formula, symmetry, system, functional, remark, defect formation energy [eV]
ringwoodite (Mg₂SiO₄), -, "neutral Mg vacancy (V(Mg)), 56-atom cell, from the pure elements", DFT (PBEsol), -, 8.28
rhombohedral ordered AlTe₀.₅Se₀.₅, R3m, "neutral Al vacancy (V(Al)) (next to 1 Al and 3 Te), 52-atom cell, from the pure elements", DFT-LDA, doubtful: it includes the strain energy of another functional's geometry, 2.18
trigonal MoVSTe₃, P3m1, "neutral Te vacancy (Vac(Te)) (site 2 of 3), 24-atom cell, from the pure elements", PBE+D3(BJ), -, 1.36
tetragonal WMoCuAl₅, P4/mmm, "neutral antisite Mo on the Cu sublattice (Mo(Cu)), 32-atom cell, from the pure elements", SevenNet-l3i5 (machine-learned potential), -, 0.51
trigonal NbSi₂, P3₂12, "neutral H interstitial (Hᵢ), 27-atom cell, Nb-rich", SevenNet-0 (machine-learned potential), -, 1.06
orthorhombic ordered TaAs₀.₅P₀.₅, Imm2, "neutral P vacancy (V(P)), 36-atom cell, from the pure elements", r2SCAN meta-GGA, doubtful: it includes the strain energy of another functional's geometry, 4.75
Al4AsSb3, I-42m, "neutral Sb-on-Al antisite, 32-atom cell, from the pure elements", LAK, doubtful: it includes the strain energy of another functional's geometry, 2.33
SnSi5Ge6, Pm, "neutral Ge-on-Si antisite (site 4 of 5), 24-atom cell, from the pure elements", MACE-MPA-0 (machine-learned potential), -, -0.04